1. YInSe2S [#8]: optB88-vdW (remark: doubtful: it includes the strain energy of another functional's geometry) mixing enthalpy with respect to P3m1 YInSe3 and P3m1 YInS3 17.71 meV/atom